Simulation summary

* dissociation of adsorbed CO into adsorbed C and O atoms on Ru(10-15) with 8.9 preadsorbed CO per nm², 1.35 nm² cell: r2SCAN+rVV10//rev-vdW-DF2 (remark: not checked against measurements; the layer rearranges into a higher form than its reference, and a lower one may exist; the search may have missed a lower arrangement of the layer) reaction energy (each species adsorbed separately) 0.12 eV
* the reaction AlHBr2* → AlHBr* + Br* on Al-terminated Al3Ti(110): r2SCAN+rVV10//rev-vdW-DF2 (remark: this method puts whole depositions too far uphill) reaction energy (each species adsorbed separately) 0.31 eV
* Langmuir–Hinshelwood step cyclo[CH(O)CHCHCHCH](a) + O(a) → cyclo[CCH(O)CHCHCH](a) + OH(a) over Rh(211): optB88-vdW//rev-vdW-DF2 (remark: not checked against measurements) reaction energy (each species adsorbed separately) 0.00 eV
* the reaction Al(CH3CH(CH2)CH3)2* + IrCl(CO)3* → Al(CH3CH(CH2)CH3)2Cl* + Ir(CO)3* on Al/Ir-terminated IrAl(110): r2SCAN+rVV10//rev-vdW-DF2 (remark: this method puts whole depositions too far uphill; an adsorbate has partly split) reaction energy (each species adsorbed separately) -0.69 eV